Simulation summary

Compound; Space group; Case; Functional; Remark; Result
AlGaF6; R-3, #148; aluminum-site silicon; r2SCAN with HSE06 band edges; further charges may be stable; "zero-phonon line energy E_ZPL for capture of a hole by the defect with charge 0 7.01 eV; relaxation energy E_rel (hole capture, initial charge 0) 2.36 eV; average phonon energy for hole capture in charge state 0 64 meV; lower limit on the Huang–Rhys factor for hole capture by a center of charge 0 36.8; ΔE_b (classical, nonradiative hole capture, q = 0) 2.30 eV; luminescence band maximum for radiative capture of a hole by the defect with charge 0 4.65 eV"
BaAgTeF; P4/nmm; V on Ag's site; r2SCAN+rVV10 with HSE06 band edges; -; "zero-phonon line energy E_ZPL for capture of a hole by the defect with charge 0 1.40 eV; relaxation energy E_rel (hole capture, initial charge 0) 0.31 eV; average phonon energy for hole capture in charge state 0 14 meV; lower limit on the Huang–Rhys factor for hole capture by a center of charge 0 23.0; ΔE_b (classical, nonradiative hole capture, q = 0) 0.96 eV; luminescence band maximum for radiative capture of a hole by the defect with charge 0 1.09 eV"
ScAlTeO6; P-31c; Te vacancy; r2SCAN with HSE06 band edges; further charges may be stable; "zero-phonon transition energy for electron capture by the q = -1 defect 2.67 eV; reorganization energy for electron capture by the q = -1 defect 1.16 eV; avg. phonon energy (e⁻ capture at q = -1) 63 meV; lower-bound estimate of the Huang–Rhys parameter S for electron trapping in charge state -1 18.3; classical electron capture barrier ΔE_b (initial charge -1) 0.49 eV; PL peak position for radiative electron capture by the -1 charge state 1.51 eV"
chromic anhydride; Ama2, #40; oxygen-site fluorine, site 4b at 0.25 0.28 0.13; r2SCAN+rVV10 with HSE06 band edges; -; "zero-phonon transition energy for electron capture by the q = +1 defect 1.72 eV; reorganization energy for electron capture by the q = +1 defect 0.48 eV; avg. phonon energy (e⁻ capture at q = +1) 73 meV; classical electron capture barrier ΔE_b (initial charge +1) 0.81 eV; PL peak position for radiative electron capture by the +1 charge state 1.24 eV; luminescence band width at room temperature for capture of an electron by the defect with charge +1 0.47 eV"